crystal, symmetry, system, functional, surface energy [J/m2]
cesium neodymium sulfide CsNdS2, "R-3m, rhombohedral", "(11-20) facet, 6.3 Å thick", MACE-MPA-0 (machine-learned potential), 0.58
Zr3RhNi2Ga3, P-62m, "(10-10) surface, 6.0 Å film", DFT-PBEsol, 2.40